DFT results

r2SCAN+rVV10 gives tetragonal ordered W0.5Mo0.5Si1.75Ge0.25 (I4mm) (remark: doubtful: it includes the strain energy of another functional's geometry) a ΔE_mix vs. P4/mmm WMoGe4 and P4/mmm WMoSi4 of 9.949 meV per atom.

r2SCAN+rVV10 predicts that tetragonal ordered W0.5Mo0.5Si0.25Ge1.75 (I4mm) (remark: doubtful: it includes the strain energy of another functional's geometry) has a ΔE_mix vs. P4/mmm WMoGe4 and P4/mmm WMoSi4 of 13.79 meV per atom.